Computed values

crystal, symmetry, case, functional, ¹³C isotropic hyperfine parameter a_iso [MHz], "dipolar part of the ¹³C hyperfine interaction, (A∥ − A_iso)/2 [MHz]", Voronoi spin population of the atom [electrons]
4H-SiC, P6₃mc, "Cl substitutional on C adjacent to a N substitutional on C, 4H polytype, charge -1, spin 1/2, on the hexagonal site of C and the hexagonal site of C, about C1 symmetry, nucleus: C with 4 Si at 1.88 to 1.89 Å, 4.42 Å from the atom with the most spin", DD-PBE0 on HSE06 geometries, 23.9, 1.43, 0.016